Calculations on amorphous Si₂₄.₁O₅₇.₄Na₁₈.₅ with r2SCAN+rVV10 (remark: a learned potential made the glass) yield a harmonic lattice specific heat CV at 500 K of 1.02 J/(g K) and a harmonic lattice specific heat CV at 600 K of 1.07 J/(g K).
Calculations on amorphous Ti39Hf37Zr24 oxide with r2SCAN+rVV10 (remark: a learned potential made the glass) yield a harmonic lattice specific heat CV at 500 K of 0.478 J/(g K) and a harmonic lattice specific heat CV at 600 K of 0.495 J/(g K).
Calculations on amorphous Ga₂Ge₅S₃ with r2SCAN+rVV10 (remark: a learned potential made the glass) yield a harmonic lattice specific heat CV at 500 K of 0.404 J/(g K) and a harmonic lattice specific heat CV at 600 K of 0.407 J/(g K).
With r2SCAN+rVV10, we obtain for amorphous zirconium tantalum oxide (Zr₀.₅₇Ta₀.₄₃O₂.₂₁₅) (remark: a learned potential made the glass) a harmonic lattice specific heat CV at 100 K of 0.146 J/(g K), a harmonic lattice specific heat CV at 150 K of 0.223 J/(g K), a harmonic lattice specific heat CV at 200 K of 0.283 J/(g K), a harmonic lattice specific heat CV at 250 K of 0.329 J/(g K), a harmonic lattice specific heat CV at 300 K of 0.362 J/(g K) and a harmonic lattice specific heat CV at 400 K of 0.405 J/(g K).